With PBEsol+SOC, we obtain for MoN6W5 (P-62m, No. 189) a near-Fermi-level density of states (DOS, window half-width ≈ 0.4 eV) of 0.540 states/eV per atom.

With r²SCAN+D3(BJ), we obtain for β-O2Se (+1.6% biaxial strain in the (001) plane, other dimensions held) a lowest optical-branch frequency at the BZ center (negative for an imaginary mode) of 40.31 cm-1.